Calculated properties

reaction AlH3(N(CH3)3)* → AlH3* + N(CH3)3* on Al/Sc-terminated Al3Sc(111) precovered with 3.0 (Cp) per nm², 2.03 nm² cell
functional: r²SCAN+rVV10//rev-vdW-DF2
remark: the same calculation in rev-vdW-DF2 missed its lab check on clean surfaces' barriers; may include a further rebuilding of the surface; no saddle was found on the path; the clean surface's cell may differ in width
change in peak energy of the proposed reaction pathway from the clean surface, both referenced to the gas phase: 0.27 eV

the reaction SiH4* → SiH3* + H* on Si-terminated NbSi2(10-12) precovered with 7.8 CH3O per nm², 1.53 nm² cell
functional: optB88-vdW//rev-vdW-DF2
remark: the same calculation in rev-vdW-DF2 missed its lab check on clean surfaces' barriers; the surface itself rearranges; the layer rearranges into a higher form than its reference, and a lower one may exist; no saddle was found on the path; it binds differently on the clean surface
change in peak energy of the proposed reaction pathway from the clean surface, both referenced to the gas phase: 1.11 eV